First-principles data

At the hybrid DFT (HSE06) level, the C_Si defect near the SiO2/4H-SiC interface, polar-face model 3 (Si-terminated (0001) 4H-SiC/SiO2 interface 1, site 3.2 Å from it on the 4H-SiC side, bonded to 4 C) (remark: one site in one model) shows a total spin magnetization in charge state -1 of 1 Bohr magnetons, a nearest-neighbour distance of the C atom (C–C), q = -1 of 1.565 Å, an IAO charge on the carbon atom (q = -1) of -0.75 e and a largest atomic Hirshfeld spin population, on C, charge state -1 of 0.51 Bohr magnetons.

At the hybrid DFT (HSE06) level, a V_O carrying 2 extra H atoms near the amorphous SiO2/orthorhombic HfO2(100) interface (at a depth of 0.7 Å in orthorhombic HfO2, measured from interface 1) (remark: one site in one model) shows a total spin magnetization in charge state 0 of 0.00 Bohr magnetons.